Simulation summary

- monoclinic As1 In2 N1 [No. 8]: DFT-PBEsol In-site bond distance averaged over the first neighbor shell 2.193 Å
- rhombohedral Ag2 Mo1 O6 Re1 [No. 148]: DFT-PBE DOS near EF (about ±0.2 eV) 0.290 states/eV per atom
- tetragonal Al5 As2 Sb3 [No. 119], +1% (001) biaxial strain: DFT-PBEsol strain-induced change in total energy 1.407 meV atom⁻¹, average in-plane stress (tensile positive) 0.859 GPa
- AgZnF3 [Cmcm], at 16 GPa: PW91 calculated smallest direct gap 1.538 eV